Computed values

crystal & case & functional & result \\
\hline
transition state in the aqueous cleavage of the Ge-Si bond of GeH2(SiH3)-SiH3 (a cluster model of SiGe) by HF & no further explicit waters, etchant at 1 mol/L, direct path with no adduct; at this point: Ge-F forms, Ge-Si breaks and H transfer & ωB97M-V/SMD//B3LYP-D4 & WBI of the Ge–Si bond to the leaving group 0.35; intrinsic atomic orbital (IAO) charge on the Ge center 0.41 e; IAO charge q(Si) of the leaving atom 0.65 e; WBI(Ge–F, forming) 0.07 \\
H$_3$O⁺ acid-hydrolysis intermediate of GeH(OH)$_2$-SiH$_3$ (SiGe cluster) on the path to aqueous Ge-Si bond cleavage & 3 further explicit waters, etchant at 1 mol/L, dissociative path; at this point: with the bond broken and nothing in its place & ωB97M-V/SMD//B3LYP-D4 & WBI of the Ge–Si bond to the leaving group 0.10; intrinsic atomic orbital (IAO) charge on the Ge center 1.47 e; IAO charge q(Si) of the leaving atom 0.76 e \\